First-principles data

Formula & Space group & System & Theory & Result \\
\hline
CoSi$_2$ & - & non-close-packed step running along [11$\bar{2}$] on the (111) surface, fluorite structure, unreconstructed, terrace ending in a whole Si-Co-Si layer, one layer high, from the vicinal (132) surface with terraces 7.5 Å wide, third lowest-energy edge termination in PBEsol at midway chemical potentials, whose least coordinated atom is Co with 4 neighbours, with 1 fewer Si atom per period than the crystal and its terraces would have, mean over the Si atoms with 9 neighbours within 2.76 Å & PBEsol & z − z$_{bulk}$ (z along the outward normal of the vicinal surface) -0.04 Å; mean bond strain with respect to the bulk crystal -1.1 % \\
Co & P6$_3$/mmc, No. 194 & non-close-packed step running along [1$\bar{1}$00] on the (0001) surface, unreconstructed monolayer-high steps modeled by a (1 1 $\bar{2}$ 10) vicinal slab with 6.1 Å terraces, mean value for the two steps that alternate, site-averaged over Co having 9 neighbors within a radius of 2.92 Å & PBEsol & z − z$_{bulk}$ (z along the outward normal of the vicinal surface) -0.05 Å; mean bond strain with respect to the bulk crystal -1.1 %; centre of the occupied d band (ε$_d$ − E$_F$) -2.06 eV; site-resolved magnetic moment 1.69 μ_B \\